Calculated properties

Within a mean-field microkinetic model on RPBE//rev-vdW-DF2 (worse than guessing on published processes), thermal ALD of Rh on Rh(100) from [RhCl(PF3)2]2, then O2 (doses: 10 Pa for 2 s then 100 Pa for 10 s, with 5 s purges) (remark: this model missed its lab check; saturation is unsure, as dense layers rebuild the surface; no growth of Rh; that may be false, as this functional puts deposition too far uphill) is found to have a net GPC (Rh, 200 °C) of 0.00 atoms/nm².